r²SCAN predicts that Pd₄Au₃Zn [I4/mmm, tetragonal] has a g(EF) of 0.51 per eV per atom.